DFT results

TiNbAlC [P-3m1], Hf atom occupying a Nb lattice site, sublattice concentration 1/8 by r²SCAN → a 3.088 angstrom, length of lattice vector c 13.89 angstrom, average distance from the dopant site to its 3 nearest neighbors 2.223 angstrom, lattice volume change on a per-atom basis 0.785 %
HfZrCN (11-20) [P3m1], slab thickness = 8.0 Å by GGA-PBE → surface formation energy 2.75 J m⁻²
BN, C substituting for N in a sheet, 1 in 16 by PBE0+D4 → VBM depth below vacuum 6.68 eV
WC-type NbN [P-6m2], (11-20) surface, 7.3 Å film by r2SCAN+rVV10 → electronic density of states near the Fermi level (within about 0.2 eV) 0.514 states/eV per atom
MgCdZnO3 [P3m1], (11-20) surface, 6.7 Å film by vdW-DF-C09 (remark: doubtful: it includes the strain energy of another functional's geometry) → surface formation energy 1.26 J m⁻²
SrCuOS [Pm], As atom occupying a S lattice site (next to 1 Cu), sublattice concentration 1/8 by LDA → substitutional energy 1.07 eV
ordered Ta0.5Nb0.5SiC2 [P3m1], Ga atom occupying a Si lattice site (site 1 of 2), sublattice concentration 1/8 by r2SCAN+SOC → electronic density of states near the Fermi level (within about 0.4 eV) 0.317 states/eV per atom
Au3AsS3 [R3c] by HSE06@PBE → computed largest energy gap near the Fermi level 1.920 eV, computed highest occupied to lowest unoccupied eigenvalue gap 1.920 eV
A15 Nb3Ge [Pm-3n], neutral C interstitial, 32-atom cell by GGA-PBEsol (remark: doubtful) → electronic density of states near the Fermi level (within about 0.4 eV) 0.822 states/eV per atom
SiGe [Pmma], (100) surface, 4.0 Å film, hydrogen-capped by GGA-PBE → slab thickness between the outermost non-H nuclei 1.942 angstrom, minimum interatomic distance excluding H atoms 2.350 angstrom
Ti3InO6 [R3] by SevenNet-0 (machine-learned potential) → bulk modulus K 107 GPa
RhCo [P-6m2] by GGA-PBE → a 2.658 angstrom, length of lattice vector c 4.203 angstrom, theoretical density 10.45 g/cm^3, average nearest-neighbor distance ⟨dNN⟩ 2.602 angstrom, shortest interatomic contact 2.602 angstrom